DFT results

pristine Pt(111), surface Pt atom (bonded to 9 Pt, and to N of the adsorbate; 0.2 Å above the adsorbate-free surface's top heavy atom; one of 2 alike) beside the adsorbed product of the step SiMe3(NMe2) → SiMe3* + NMe2*, coverage 0.94 per nm² | r²SCAN on r²SCAN+rVV10 geometries (remark: the program warned about the relaxation's electronic state; the product may have lower forms) | Bader charge of Pt (ground state): 0.12 e | Bader charge of Pt (with the core hole, counting its charge): 0.15 e | range of the initial-state Pt 4f7/2 shifts over the like atoms (highest less lowest): 0.06 eV